Calculated properties

Formula  Space group  Theory  Volume [Å³ per atom]
SnPd2Ag2Sb  P4mm  MACE-MPA-0 (machine-learned potential)  19.4